When a La_Hf-Ta_Hf pair in ferroelectric orthorhombic hafnium(IV) oxide is calculated with DFT-HSE06 (remark: some electrons of La_Hf–Ta_Hf(-6) may be the host's own; La_Hf–Ta_Hf(-6) may not be converged), the total magnetisation (charge state -6) is 0 μB.

We ran DFT-HSE06 on Al on Si's site in 4H-SiC [P63mc] and found that its total magnetisation (charge state 0) is 1 μB and its total magnetisation (charge state -1) is 0 μB.